KAuC2N2 [R-3m] by PET-OMAD-S (machine-learned potential) → formation enthalpy -0.03 eV per atom
Ag9Cu [P4/m] by r2SCAN+D4 (remark: doubtful: it includes the strain energy of another functional's geometry) → formation enthalpy 0.04 eV per atom
CsSbTe2 [R3m] by WC (remark: doubtful: it includes the strain energy of another functional's geometry) → formation enthalpy -0.51 eV per atom
RhAgNiAl5 [P3m1, #156] by MS-PBEl → formation enthalpy -0.46 eV per atom
FePTe [P2_1/c, #14] by HSE06 hybrid DFT → formation enthalpy -0.08 eV per atom
RuCo2Ni2 [C2/m] by r2SCAN meta-GGA → formation enthalpy 0.10 eV per atom
AgCuS2 [P2_1/c, #14] by r2SCAN meta-GGA → formation enthalpy -0.14 eV per atom
Ti2Se3Te [P-6m2, #187] by DFT (PBEsol) (remark: doubtful: it includes the strain energy of another functional's geometry) → formation enthalpy -0.89 eV per atom